First-principles data

Q: What does HSE06 give for NbI2Br3 (space group P63/mmc)?
A: The theoretical minimum direct band gap is 2.16 eV.

Task: estimate the r2SCAN+rVV10 result for beta-K2AgF4.
Answer: theoretical minimum direct band gap 1.08 eV

Q: What does r²SCAN give for ZnSi4C3N2 (space group Cmc21, no. 36)?
A: The magnetic moment is 0.0 μ_B/atom.

Task: estimate the r²SCAN result for Na2Mn4CdP4 (space group Pmm2, no. 25).
Answer: ρ 3.75 g/cc, energy above the convex hull of competing phases 34 meV atom⁻¹ and cohesive energy of the solid 3.25 eV/atom

Q: What does PBE0 give for LiFeCr2O8 (space group P-4, no. 81)?
A: The volume per atom is 21 Å3/atom.

Q: What does PBE give for HfZrSiO6 (space group C2/c, no. 15)?
A: The volume per atom is 12 Å3/atom.

Task: estimate the r2SCAN+U result for Li2MnFeO4 (space group P2/m, no. 10).
Answer: volume per atom 9 Å3/atom

Task: estimate the r²SCAN result for Ra2SI2 (space group P-3m1, no. 164).
Answer: ρ 5.13 g/cc, energy above the convex hull of competing phases 97 meV atom⁻¹ and cohesive energy of the solid 3.73 eV/atom